Computed values

[HSE06 hybrid DFT] an O vacancy with added F near the interface of monoclinic HfO2(001) on amorphous SiO2, 0.8 Å into the monoclinic HfO2 from interface 2 (remark: one site in one model; includes a wider rearrangement of the stack; not checked against measurements): binding energy (positive if bound) relative to interstitial F 3.4 Å into the monoclinic HfO2 (Fermi level at the CBM of monoclinic HfO2) = 1.36 eV